Computed values

B2GP-PLYP-D3(BJ)//ωB97X-D3(BJ) predicts that the gas-phase dissociation GaHEt → GaEt + H (remark: not checked against measurements) has a bond dissociation energy at 0 K of 1.60 eV. B2GP-PLYP-D3(BJ)//ωB97X-D3(BJ) predicts that the reaction Ni(CO)$_3$(OH$_2$)(g) → Ni(CO)$_3$(g) + H$_2$O(g) (remark: not checked against measurements) has a bond dissociation energy at 0 K of 0.43 eV. ωB97M-V//ωB97X-D3(BJ) predicts that the gas-phase dissociation EtOH → CH3CHOH + H (parent molecule: ethanol) (remark: not checked against measurements) has a bond dissociation energy at 0 K of 3.98 eV. PBE0-D3(BJ)//ωB97X-D3(BJ) predicts that the gas-phase dissociation AcOnBu → CH3CH2CH2CHOC(O)CH3 + H (parent molecule: butyl acetate) (remark: not checked against measurements) has a bond dissociation energy at 0 K of 3.95 eV. CCSD(T)//ωB97X-D3(BJ) gives the gas-phase dissociation MeNH2 → CH3 + NH2 (parent molecule: methylamine) (remark: not checked against measurements) a bond dissociation energy at 0 K of 3.52 eV. B2GP-PLYP-D3(BJ)//ωB97X-D3(BJ) gives the reaction IrF$_3$(OH)(g) → IrF$_3$(g) + OH(g) (remark: not checked against measurements) a bond dissociation energy at 0 K of 3.25 eV. ωB97M-V//ωB97X-D3(BJ) predicts that the reaction VO(NH$_2$)(g) → VO(g) + NH$_2$(g) (remark: not checked against measurements) has a bond dissociation energy at 0 K of 3.43 eV. B2GP-PLYP-D3(BJ)//ωB97X-D3(BJ) gives the gas-phase dissociation Si(NMe2)(OMe) → Si(OMe) + NMe2 (remark: not checked against measurements) a bond dissociation energy at 0 K of 3.95 eV. ωB97M-V//ωB97X-D3(BJ) gives the gas-phase dissociation WO2Me2 → WO2Me + CH3 (remark: not checked against measurements) a bond dissociation energy at 0 K of 3.55 eV. r2SCAN-D4//ωB97X-D3(BJ) predicts that cleavage of the GeH$_2$(SiH$_3$)–H bond in gas-phase GeH$_3$(SiH$_3$) (remark: not checked against measurements) has a bond dissociation energy at 0 K of 3.35 eV. PBE0-D3(BJ)//ωB97X-D3(BJ) predicts that cleavage of the PO$_2$–F bond in gas-phase PO$_2$F (remark: not checked against measurements) has a bond dissociation energy at 0 K of 5.00 eV. ωB97M-V//ωB97X-D3(BJ) predicts that the gas-phase dissociation Zr(MeCp)2Me → Zr(MeCp)2 + CH3 (remark: not checked against measurements) has a bond dissociation energy at 0 K of 3.03 eV. CCSD(T)//ωB97X-D3(BJ) predicts that cleavage of the AlFBr–F bond in gas-phase AlF$_2$Br (remark: not checked against measurements) has a bond dissociation energy at 0 K of 6.65 eV. B2GP-PLYP-D3(BJ)//ωB97X-D3(BJ) gives the reaction GeF(NH$_2$)$_2$(g) → GeF(NH$_2$)(g) + NH$_2$(g) (remark: not checked against measurements) a bond dissociation energy at 0 K of 1.36 eV. ωB97M-V//ωB97X-D3(BJ) gives the reaction PtBr(CO)$_2$(g) → PtBr(CO)(g) + CO(g) (remark: not checked against measurements) a bond dissociation energy at 0 K of 0.84 eV. B2GP-PLYP-D3(BJ)//ωB97X-D3(BJ) predicts that the AlCl2 + GeH3 dissociation channel of the isolated Al(GeH3)Cl2 molecule (remark: not checked against measurements) has a bond dissociation energy at 0 K of 2.96 eV. PBE0-D3(BJ)//ωB97X-D3(BJ) predicts that the gas-phase dissociation SnCl3(acac) → SnCl2(acac) + Cl (acac: acetylacetonato) (remark: not checked against measurements) has a bond dissociation energy at 0 K of 3.42 eV. PBE0-D3(BJ)//ωB97X-D3(BJ) predicts that Sn(SiH$_3$) → Sn + SiH$_3$ (gas phase) (remark: not checked against measurements; an atom's spin-orbit lowering may be too small) has a bond dissociation energy at 0 K of 2.17 eV. PBE0-D3(BJ)//ωB97X-D3(BJ) gives the gas-phase dissociation SiH2Me → SiHMe + H (remark: not checked against measurements) a bond dissociation energy at 0 K of 2.96 eV. CCSD(T)//ωB97X-D3(BJ) predicts that the gas-phase dissociation SiH2(NEt2) → SiH2 + NEt2 (remark: not checked against measurements) has a bond dissociation energy at 0 K of 2.93 eV. B2GP-PLYP-D3(BJ)//ωB97X-D3(BJ) predicts that the gas-phase dissociation NiCl2(SMe2) → NiCl(SMe2) + Cl (remark: not checked against measurements) has a bond dissociation energy at 0 K of 2.59 eV. B2GP-PLYP-D3(BJ)//ωB97X-D3(BJ) gives the gas-phase dissociation SiMe2(NCO) → SiMe(NCO) + CH3 (remark: not checked against measurements) a bond dissociation energy at 0 K of 2.42 eV. B2GP-PLYP-D3(BJ)//ωB97X-D3(BJ) predicts that the gas-phase dissociation B(CH2SiMe3)Cl2 → B(CH2SiMe3)Cl + Cl (remark: not checked against measurements) has a bond dissociation energy at 0 K of 5.16 eV. ωB97M-V//ωB97X-D3(BJ) predicts that cleavage of the TaHF$_2$–F bond in gas-phase TaHF$_3$ (remark: not checked against measurements; a ground state's spin is unsure) has a bond dissociation energy at 0 K of 6.03 eV. PBE0-D3(BJ)//ωB97X-D3(BJ) predicts that the gas-phase dissociation B(CF3) → B + CF3 (remark: not checked against measurements) has a bond dissociation energy at 0 K of 3.19 eV. ωB97M-V//ωB97X-D3(BJ) predicts that the gas-phase dissociation PdCl2(PMe3) → PdCl2 + PMe3 (remark: not checked against measurements) has a bond dissociation energy at 0 K of 3.05 eV. ωB97M-V//ωB97X-D3(BJ) predicts that the reaction BF(NH$_3$)(g) → BF(g) + NH$_3$(g) (remark: not checked against measurements) has a bond dissociation energy at 0 K of 0.05 eV. B2GP-PLYP-D3(BJ)//ωB97X-D3(BJ) predicts that the reaction W(CO)$_4$(NH$_3$)(g) → W(CO)$_3$(NH$_3$)(g) + CO(g) (remark: not checked against measurements) has a bond dissociation energy at 0 K of 1.91 eV. B2GP-PLYP-D3(BJ)//ωB97X-D3(BJ) predicts that the gas-phase dissociation Ti(NHMe)(OMe)3 → Ti(OMe)3 + NHMe (remark: not checked against measurements) has a bond dissociation energy at 0 K of 3.29 eV. ωB97M-V//ωB97X-D3(BJ) predicts that the reaction RuF(CO)$_2$(g) → RuF(CO)(g) + CO(g) (remark: not checked against measurements) has a bond dissociation energy at 0 K of 2.06 eV. CCSD(T)//ωB97X-D3(BJ) gives cleavage of the IrCl–O bond in gas-phase IrOCl (remark: not checked against measurements; some of this molecule's thresholds have a large triples correction; spin-contaminated) a bond dissociation energy at 0 K of 5.50 eV. PBE0-D3(BJ)//ωB97X-D3(BJ) gives the gas-phase dissociation CuCp(py) → Cu(py) + Cp (py: pyridine) (remark: not checked against measurements) a bond dissociation energy at 0 K of 3.20 eV.